F_N in an amorphous-HfO2 stack with TiN(001) electrodes on both sides, at interface 1 in the electrode's terminating plane, bound to 5 Ti, defect density 8.6×10¹³ per cm² by HSE06 (remark: one site in one model) → net Bader charge of the F atom -0.88 e